## HgZn4SeTe4 (space group Cm, #8), +0.75% biaxial strain in the (001) plane
PET-OMAD-S (machine-learned potential) results
remark: without LO-TO splitting
maximum zone-center phonon frequency (no LO-TO splitting): 205 cm⁻¹

## ZrSi5N8 (space group R-3m, #166)
LDA results
calculated band-gap energy: 1.43 eV

## LiIrS2 (space group P-3m1, #164)
HSE results
electron band mass: 0.54 m0

## Cd2HgS2Te (space group P3m1, #156)
PET-OMAD-S (machine-learned potential) results
remark: without LO-TO splitting
maximum zone-center phonon frequency (no LO-TO splitting): 287 cm⁻¹

## Mn3Ge4S3Se4 (space group R3m, #160)
GGA-PBEsol results
remark: not the ground state
magnetization M: 1.01 μ_B/atom

## Cd5MgSe4Te2 (space group P3m1, #156)
r²SCAN results
lowest Γ-point phonon frequency excluding acoustic modes (imaginary reported as negative): 20.34 cm⁻¹
lattice thermal conductivity (κxx + κyy + κzz)/3 at 300 K: 3.547 W/m·K
basal-plane (⊥ c) lattice thermal conductivity at T = 300 K: 4.070 W/m·K
direction-averaged lattice contribution to the thermal conductivity at 300 K with every element isotopically pure: 3.611 W/m·K

## ordered Al0.5Ga0.5Se (space group Cm, #8)
PET-OMat-S+D3(BJ) (machine-learned potential) results
ΔHf: -0.60 eV per atom

## ordered In1.5Al0.5S3 (space group Cm, #8)
rVV10 results
reciprocal of the direction-averaged inverse hole effective mass: 1.296 m0

## Li2ZnPbO4 (space group I-42m, #121)
evGW@r2SCAN results
calculated band-gap energy: 3.09 eV

## Ag2GaAlS4 (space group I-4, #82)
HSE results
electron band mass: 0.22 m0

## SrSb2SnO6 (space group R3, #146), at 4 GPa
r2SCAN+SOC results
calculated minimum direct band gap: 3.102 eV

## TiHf2CN2 (space group I4mm, #107), on the lattice of TiNb2CN2
HSE results
DOS near EF (about ±0.2 eV): 0.233 states/eV per atom

## Hf2MoIn (space group P4/mmm), at 6 GPa
PET-OMat-S (machine-learned potential) results
lowest Γ-point phonon frequency excluding acoustic modes (imaginary reported as negative): 91.68 cm⁻¹

## La3CuSnSe7 (space group P63, #173), -1.5% uniaxial strain along [11-20]
r²SCAN results
remark: without LO-TO splitting
maximum zone-center phonon frequency (no LO-TO splitting): 257 cm⁻¹

## IrPt3Rh4 (space group R-3m, #166), at 4.5 GPa
GGA-PBEsol results
lowest Γ-point phonon frequency excluding acoustic modes (imaginary reported as negative): 108.9 cm⁻¹

## Ta2MoAu (space group Fm-3m, #225)
HSE results
elastic constant C44: 101.0 GPa
polycrystalline Poisson's ratio ν (Hill average): 0.407

## Sc3Co6Cd2In (space group C2/m, #12)
r²SCAN results
mean In–neighbor distance (14 nearest neighbors): 2.891 Å
mean Cd–neighbor distance (14 nearest neighbors): 2.888 Å

## NbHfTaC3 (space group Imm2, #44), on the lattice of VHfTaC3
r²SCAN results
DOS near EF (about ±0.2 eV): 0.263 states/eV per atom
Drude ħω_p (rms average over x, y and z): 6.645 eV
mean ρ0 × λ over crystal directions: 9.650 10⁻¹⁶ Ω m²

## Ti3LiAl2 (space group Cmmm, #65), on the lattice of Ti3ZnAl2
HSE results
calculated band-gap energy: 0.00 eV

## Sr2LuSbO6 (space group C2/m, #12)
HSE06+BSE results
remark: doubtful
lowest direct exciton binding energy: 0.678 eV
589 nm refractive index with excitonic contributions included: 1.973

## chalcostibite CuSbS2 (space group Pnma), +3% uniaxial strain along [100]
TASK results
calculated band-gap energy: 1.23 eV
measured: unstrained CuSbS2 (Pnma): band gap 1.5 eV

## SrCd2Al3 (space group P6/mmm, #191)
r²SCAN results
intrinsic resistivity at 300 K: 17.0 uOhm cm

## AlBNP (space group Pmc21, #26)
LDA results
remark: doubtful: it includes the strain energy of another functional's geometry
ΔHf: -0.74 eV per atom

## KSbTe2 (space group R3m, #160)
r²SCAN results
reciprocal of the direction-averaged inverse hole effective mass: 0.812 m0